Simulation summary

formula	case	functional	remark	O K-edge NEXAFS onset shift referenced to the same atom without the defect [eV]	O K-edge XAS spectral centroid relative to that of the same atom in the absence of the defect [eV]
In-Ga-Zn oxide (amorphous, 1:2:1 metal atomic ratio)	O atom (of a hydroxyl; neighbours Zn at 1.94 Å (which has 4 O), Ga at 1.96 Å (5 O), Zn at 2.23 Å (5 O); H at 0.978 Å; 0.98 Å from the defect) at interstitial H (charge +1; as a hydroxyl; nearest metals Ga at 2.3 Å, Zn at 2.4 Å, Ga at 2.5 Å, Zn at 2.7 Å and Ga at 2.9 Å)	r2SCAN with half a core hole	such values missed their lab check; a learned potential made the glass	2.28	1.37
amorphous InGaZnO4 (a-InGaZnO4)	O atom (neighbours Ga at 1.89 Å (which has 4 O), In at 2.12 Å (6 O), Zn at 2.17 Å (4 O), In at 2.19 Å (5 O); 2.78 Å from the defect) at an O vacancy (charge 0; the missing O was bonded to 1 In, 1 Ga and 2 Zn; nearest metals In at 1.7 Å, Zn at 1.9 Å, Zn at 2.1 Å, Ga at 2.6 Å and In at 3.3 Å)	r2SCAN with a full core hole	such values missed their lab check; a learned potential made the glass	-0.13	-0.07
amorphous In-Ga-Zn oxide (In:Ga:Zn = 3:1:1)	O atom (of a hydroxyl; neighbours Zn at 2.11 Å (which has 4 O), In at 2.26 Å (6 O), In at 2.28 Å (5 O); H at 0.977 Å; 0.98 Å from the defect) at interstitial H (charge +1; as a hydroxyl; nearest metals In at 2.6 Å, In at 2.7 Å, Zn at 2.9 Å, In at 2.9 Å and In at 3.1 Å)	LAK with a full core hole on r2SCAN geometries	such values missed their lab check; a learned potential made the glass	2.27	1.02
amorphous In-Zn-O with In:Zn = 1:3	O atom (neighbours Zn at 1.95 Å (which has 3 O), Zn at 1.98 Å (4 O), In at 2.09 Å (5 O), In at 2.13 Å (6 O); 2.78 Å from the defect) at an O vacancy (charge 0; the missing O was bonded to 2 In and 2 Zn; nearest metals Zn at 1.6 Å, In at 2.0 Å, Zn at 2.2 Å, In at 2.6 Å and Zn at 2.7 Å)	LAK with a full core hole on r2SCAN geometries	such values missed their lab check; a learned potential made the glass; it may ionize in a larger cell	-0.53	-0.02
amorphous In-Ga-O with In:Ga = 1:1	O atom (neighbours Ga at 1.95 Å (which has 3 O), In at 2.23 Å (6 O), In at 2.23 Å (6 O), In at 2.37 Å (6 O); 2.6 Å from the defect) at an O vacancy (charge 0; the missing O was bonded to 1 In and 2 Ga; nearest metals Ga at 1.7 Å, Ga at 1.7 Å, In at 2.5 Å, In at 2.9 Å and Ga at 3.2 Å)	r2SCAN with half a core hole	such values missed their lab check; a learned potential made the glass	-0.27	-0.69
In-Ga-Zn oxide (amorphous, 4:1:1 metal atomic ratio)	O atom (of a hydroxyl; neighbours In at 2.12 Å (which has 6 O), In at 2.20 Å (6 O), In at 2.38 Å (6 O); H at 0.984 Å; 0.98 Å from the defect) at interstitial H (charge +1; as a hydroxyl; nearest metals In at 2.7 Å, In at 2.7 Å, In at 2.8 Å, In at 3.0 Å and In at 3.1 Å)	r2SCAN with a full core hole	such values missed their lab check; a learned potential made the glass; the structure isn't a minimum in HSE06; includes a lasting rearrangement of the glass	1.90	1.27
amorphous In-Ga-O with In:Ga = 3:1	O atom (neighbours In at 1.99 Å (which has 4 O), In at 2.05 Å (5 O), In at 2.13 Å (6 O); 2.01 Å from the defect) at an O vacancy (charge +2; the missing O was bonded to 3 In; nearest metals In at 2.2 Å, In at 2.3 Å, In at 2.3 Å, In at 3.6 Å and In at 3.6 Å)	r2SCAN with half a core hole	such values missed their lab check; a learned potential made the glass	0.07	0.29
In-Ga-Zn oxide (amorphous, 2:1:1 metal atomic ratio)	O atom (neighbours Ga at 1.88 Å (which has 4 O), Ga at 2.02 Å (5 O), In at 2.15 Å (6 O), In at 2.40 Å (6 O); 2.6 Å from the defect) at an O vacancy (charge +2; the missing O was bonded to 2 Ga and 1 Zn; nearest metals Zn at 2.0 Å, Ga at 2.2 Å, Ga at 2.3 Å, Ga at 2.5 Å and Ga at 3.3 Å)	r2SCAN with a full core hole	such values missed their lab check; a learned potential made the glass	-0.27	-0.37
In-Ga-Zn oxide (amorphous, 5:1:6 metal atomic ratio)	O atom (neighbours Zn at 2.00 Å (which has 4 O), In at 2.10 Å (5 O), In at 2.11 Å (6 O), Zn at 2.13 Å (4 O); 2.59 Å from the defect) at an O vacancy (charge 0; the missing O was bonded to 2 In and 2 Zn; nearest metals In at 1.4 Å, Zn at 2.2 Å, Zn at 2.6 Å, Zn at 2.6 Å and In at 2.7 Å)	r2SCAN with a full core hole	such values missed their lab check; a learned potential made the glass	-0.33	-0.11
amorphous In-Ga-Zn oxide (In:Ga:Zn = 1:3:2)	O atom (of a hydroxyl; neighbours Zn at 1.94 Å (which has 4 O), Zn at 1.98 Å (4 O), Zn at 2.16 Å (4 O); H at 0.998 Å; 1.0 Å from the defect) at interstitial H (charge +1; as a hydroxyl; nearest metals Zn at 2.2 Å, Zn at 2.4 Å, Ga at 2.4 Å, Zn at 2.5 Å and Zn at 2.5 Å)	r2SCAN with a full core hole	such values missed their lab check; a learned potential made the glass	1.48	0.82
amorphous In-Ga-Zn oxide (In:Ga:Zn = 1:1:2)	O atom (of a hydroxyl; neighbours Zn at 1.93 Å (which has 4 O), Zn at 2.05 Å (5 O), Zn at 2.06 Å (4 O); H at 0.984 Å; 0.98 Å from the defect) at interstitial H (charge +1; as a hydroxyl; nearest metals Zn at 2.3 Å, Zn at 2.6 Å, Zn at 2.6 Å, In at 2.7 Å and In at 2.8 Å)	LAK with a full core hole on r2SCAN geometries	such values missed their lab check; a learned potential made the glass	1.96	0.97
In-Ga-Zn oxide (amorphous, 10:1:1 metal atomic ratio)	O atom (neighbours In at 2.03 Å (which has 4 O), In at 2.15 Å (5 O), In at 2.36 Å (6 O); 1.37 Å from the defect) at an O vacancy (charge +2; the missing O was bonded to 3 In; nearest metals In at 2.1 Å, In at 2.3 Å, In at 2.5 Å, In at 2.9 Å and In at 3.4 Å)	r2SCAN with half a core hole	such values missed their lab check; a learned potential made the glass	-0.78	-0.84
In-Ga-Zn oxide (amorphous, 4:2:3 metal atomic ratio)	O atom (neighbours Ga at 1.89 Å (which has 4 O), Ga at 2.11 Å (5 O), In at 2.16 Å (5 O), Zn at 2.17 Å (4 O); 1.68 Å from the defect) at an O vacancy (charge +2; the missing O was bonded to 1 In, 1 Ga and 1 Zn; nearest metals Zn at 2.0 Å, Ga at 2.5 Å, In at 2.5 Å, Zn at 3.2 Å and Ga at 3.6 Å)	r2SCAN with a full core hole	such values missed their lab check; a learned potential made the glass	0.12	-0.03
amorphous In-Zn oxide (In:Zn = 1:1)	O atom (neighbours Zn at 2.02 Å (which has 3 O), Zn at 2.03 Å (5 O), In at 2.06 Å (5 O), In at 2.15 Å (5 O); 2.67 Å from the defect) at an O vacancy (charge 0; the missing O was bonded to 3 In and 1 Zn; nearest metals Zn at 1.8 Å, In at 2.0 Å, In at 2.5 Å, In at 2.7 Å and Zn at 2.8 Å)	r2SCAN with half a core hole	such values missed their lab check; a learned potential made the glass	-0.51	-0.14
amorphous In-Ga-Zn oxide (In:Ga:Zn = 1:3:6)	O atom (neighbours Ga at 1.82 Å (which has 4 O), Zn at 1.95 Å (4 O), Zn at 1.99 Å (4 O); 2.77 Å from the defect) at an O vacancy (charge +2; the missing O was bonded to 1 In, 2 Ga and 1 Zn; nearest metals Zn at 2.3 Å, In at 2.6 Å, Ga at 2.8 Å, Ga at 2.9 Å and Ga at 3.1 Å)	r2SCAN with half a core hole	such values missed their lab check; a learned potential made the glass	-0.40	-0.40
In-Ga-Zn oxide (amorphous, 2:1:2 metal atomic ratio)	O atom (neighbours Zn at 2.03 Å (which has 4 O), In at 2.09 Å (5 O), In at 2.12 Å (5 O), In at 2.34 Å (6 O); 2.43 Å from the defect) at an O vacancy (charge +2; the missing O was bonded to 2 In and 2 Zn; nearest metals In at 2.4 Å, Zn at 2.7 Å, In at 2.8 Å, Zn at 3.2 Å and In at 3.6 Å)	r2SCAN with half a core hole	such values missed their lab check; a learned potential made the glass; includes a lasting rearrangement of the glass	-0.36	-0.10